DFT results

tetragonal AlIr$_4$Fe$_2$Mg (110) (space group P4mm)
functional: r2SCAN
surface energy: 2.38 J/m2

ScAlO3 perovskite (space group Pnma), (001) surface
functional: r2SCAN
surface energy: 0.83 J/m2